{"compound": "Sc4CoBi", "space_group": "C2/c", "method": "DFT (r2SCAN)", "density of states at the Fermi energy [per eV per atom]": 0.49}
{"compound": "YCo2Ga2B", "space_group": "P4/mmm", "method": "DFT (r2SCAN)", "density of states at the Fermi energy [per eV per atom]": 0.37}
{"compound": "AlCMn3", "space_group": "Pm-3m", "method": "DFT (r2SCAN)", "density of states at the Fermi energy [per eV per atom]": 0.52}
{"compound": "HfZrP2S2", "space_group": "Imm2", "method": "DFT (r2SCAN)", "density of states at the Fermi energy [per eV per atom]": 0.16}
{"compound": "Au4La3Y3", "space_group": "Amm2", "method": "DFT (r2SCAN)", "density of states at the Fermi energy [per eV per atom]": 0.94}
{"compound": "CuNi2Sc4Zn", "space_group": "R-3m", "method": "DFT (r2SCAN)", "density of states at the Fermi energy [per eV per atom]": 0.63}
{"compound": "CuLaPtSi2", "space_group": "I-4m2", "method": "DFT (r2SCAN)", "density of states at the Fermi energy [per eV per atom]": 0.37}
{"compound": "CrF2I2", "space_group": "Cmmm", "method": "r²SCAN+U+rVV10", "density of states at the Fermi energy [per eV per atom]": 0.19}
{"compound": "ThCr2Si2-type Co2NdP2", "method": "DFT (r2SCAN)", "density of states at the Fermi energy [per eV per atom]": 0.37}
{"compound": "CuMn4S8", "space_group": "F-43m", "method": "DFT (r2SCAN)", "density of states at the Fermi energy [per eV per atom]": 0.32}
{"compound": "B2CrMn5Ti2", "space_group": "P4/mbm", "method": "DFT (r2SCAN)", "density of states at the Fermi energy [per eV per atom]": 0.50}
{"compound": "ordered W0.5Mo0.5Cr7", "space_group": "P4/mmm", "method": "DFT (r2SCAN)", "density of states at the Fermi energy [per eV per atom]": 0.15}
{"compound": "UOTe", "space_group": "P4/nmm", "method": "DFT (r2SCAN)", "density of states at the Fermi energy [per eV per atom]": 0.23}
{"compound": "Pt3CuSn", "space_group": "C2/c", "method": "DFT (r2SCAN)", "density of states at the Fermi energy [per eV per atom]": 0.39}
{"compound": "CoLa2NP", "space_group": "P21/m", "method": "DFT (r2SCAN)", "density of states at the Fermi energy [per eV per atom]": 0.37}
{"compound": "Bi2LaMg2", "space_group": "Cmcm", "method": "r²SCAN+rVV10", "density of states at the Fermi energy [per eV per atom]": 0.29}